First-principles data

At the r²SCAN+rVV10 level, perovskite SrTiO3 with 7 Ca for Sr in 8 formula units (one quasi-random cell, stress-free) (remark: not checked against measurements) shows an E_form from 0.125 perovskite-type SrTiO3 and 0.875 perovskite-type CaTiO3 of 34.1 meV per formula unit.